Simulation summary

Mo2FePt in Pmmm / r2SCAN / Néel point: 274 K / magnetic transition temperature (MFA): 391 K / Weiss temperature: -462 K / magnon band width: 167 meV / highest magnon speed: 58 km s⁻¹
Al₅Fe in Pmma / r2SCAN / Néel point: 162 K / Weiss temperature: 15 K / magnon velocity (minimum): 46 km s⁻¹